Calculated properties

Calculations on solid Fe(C11H16N)2 (C11H16N has SMILES c1cc[c-](CN2CCCCC2)c1) (molecular crystal, space group P21/c, 2 formula units per primitive cell) with r2SCAN+rVV10//rev-vdW-DF2 (remark: the same calculation in rev-vdW-DF2 missed its lab check on differences between like compounds; melting and decomposition are ignored; a very soft mode may overstate the entropy and pressure) yield a common logarithm of the equilibrium vapor pressure in Pa at 25 °C of -8.5, a common logarithm of the equilibrium vapor pressure in Pa at 175 °C of 0.4, a common logarithm of the equilibrium vapor pressure in Pa at 225 °C of 2.1, a common logarithm of the equilibrium vapor pressure in Pa at 275 °C of 3.5 and a T_subl at p_sat = 1 Torr of 499 K.
Calculations on solid Ru(C20H28) (C20H28 has SMILES CC(C)(C)C([c-]1cccc1)C([c-]1cccc1)C(C)(C)C) (molecular crystal, space group P21212, 2 formula units per primitive cell, an ordered model of a disordered crystal) with r2SCAN+rVV10//rev-vdW-DF2 (remark: the same calculation in rev-vdW-DF2 missed its lab check on differences between like compounds; melting and decomposition are ignored) yield a common logarithm of the equilibrium vapor pressure in Pa at 25 °C of -5.7, a common logarithm of the equilibrium vapor pressure in Pa at 125 °C of -0.3, a common logarithm of the equilibrium vapor pressure in Pa at 175 °C of 1.5, a common logarithm of the equilibrium vapor pressure in Pa at 225 °C of 2.9 and a T_subl at p_sat = 1 Torr of 469 K.
With rev-vdW-DF2, we obtain for solid Ce2(OtBu)8 (molecular crystal, SG P21/c, 2 f.u./primitive cell) (remark: this method missed its lab check on differences between like compounds; melting and decomposition are ignored; this method overstates metal-organics' vapor pressures, on average over tenfold; a very soft mode may overstate the entropy and pressure; this functional's sublimation energies depend on the pseudopotentials) a common logarithm of the equilibrium vapor pressure in Pa at 25 °C of -3.8, a common logarithm of the equilibrium vapor pressure in Pa at 50 °C of -1.7, a common logarithm of the equilibrium vapor pressure in Pa at 100 °C of 1.6, a common logarithm of the equilibrium vapor pressure in Pa at 150 °C of 4.1 and a T_subl at p_sat = 1 Torr of 382 K.